Computed values

formula; space group; system; functional; remark; result
CdI2; -; two-dimensional crystal; DFT-LDA; -; lowest optical phonon at the zone centre (negative if imaginary) 56.09 cm⁻¹
MnCaSe2; I4_1/amd; -; r2SCAN meta-GGA; doubtful; hole mass (harmonic mean over directions) 0.571 m_e